Calculations on CsNaVF2Br4 [I-4m2, #119] with r2SCAN meta-GGA yield a net moment of 0.11 μB per atom. Calculations on Fe5Pt4Ni4 [I4/m] (at 8 GPa) with DFT (PBEsol) yield a net moment of 1.31 μB per atom.